DFT results

[hybrid DFT (HSE06)] CdAt2, nanosheet: IP = 6.4 eV
[hybrid DFT (HSE06)] ScHf2Al9 [P4/mmm], Ga substituting for Al (site 4 of 4), 1 in 36: electronic DOS in a window of about ±0.4 eV centered on the Fermi energy = 0.311 states/eV per atom
[optB88-vdW] MgZn2O3 [P-3m1, trigonal], (11-20) facet, 7.5 Å film: IP = 4.9 eV
[r²SCAN+SOC] PtCu2Al2 [P3m1], (11-20) surface, 4.1 Å film: workfunction = 4.5 eV
[DFT (r2SCAN)] Na2HgSe2 [I4/mmm, tetragonal], neutral Hg vacancy, 25-atom cell: computed largest E_g near the Fermi energy = 1.508 eV, computed HOMO-LUMO gap = 0.000 eV
[hybrid DFT (HSE06)] Hf2TiC3 [P-3m1, trigonal], neutral Hf vacancy (site 2 of 2), 48-atom cell: electronic DOS in a window of about ±0.4 eV centered on the Fermi energy = 0.197 states/eV per atom
[DFT-PBEsol] HfTiTe2 [P-62m, hexagonal]: atomic volume = 22 A^3/atom
[DFT (r2SCAN)] SrZrCu10 [Pmmm, orthorhombic], Pd substituting for Cu (site 2 of 5), 1 in 20: electronic DOS in a window of about ±0.4 eV centered on the Fermi energy = 0.508 states/eV per atom
[PBEsol+D3] MgGa2Te4 [I-4, tetragonal], Bi substituting for Mg, 1 in 5 (remark: doubtful: it includes the strain energy of another functional's geometry): ΔE_sub = 2.8 eV
[r²SCAN+D3(BJ)] ZrTi2Sn2S10 [P3m1, trigonal], neutral S vacancy (site 7 of 10), 45-atom cell: mean radial displacement of the defect's first coordination shell (positive outward) = 0.004 Å, largest displacement magnitude among host-lattice atoms = 0.700 Å
[MVS] HgTeSe2 [C2/m, monoclinic], nanosheet, 2 layers: EA = 3.9 eV
[DFT (r2SCAN)] Mg4ZnNi3O8 [P-6m2]: calculated density = 4.415 g/cm³, average nearest-neighbor distance = 2.001 Å, lattice parameter a = 6.961 Å, unit-cell edge length c = 4.183 Å, mean separation ⟨d⟩ between zinc and its 4 closest neighbors = 2.065 Å, mean separation ⟨d⟩ between nickel and its 4 closest neighbors = 2.019 Å
[HISS] Sc2C [R-3m], (10-11) surface, 14.1 Å film: computed energy gap = 0.0 eV
[BEEF-vdW] In3Se2S2 [C2/m, monoclinic], (110) facet, 11.1 Å film (remark: doubtful: it includes the strain energy of another functional's geometry): surface energy per unit area = 0.4 J m⁻²
[rVV10] ScBiSe3 [R3m, rhombohedral], Ti substituting for Sc, 14.3% Ti: net spin magnetization integrated over the cell = 1 Bohr magnetons, largest atomic spin magnetic moment = 0.770 Bohr magnetons
[hybrid DFT (HSE06)] Cd3SbClI2 [Pm, monoclinic], Br substituting for I (2-fold site), 1 in 8: computed largest E_g near the Fermi energy = 1.341 eV, computed HOMO-LUMO gap = 1.341 eV